DFT results

tantalum at the Σ7 twist grain boundary on the (0001) plane of hcp ruthenium, solute coverage 0.75 atoms/nm²; RPBE (remark: the same calculation in r2SCAN missed its lab check); segregation energy at the most favorable segregation site, referenced to the lowest-energy bulk Ru site (negative means segregation is favorable) -0.31 eV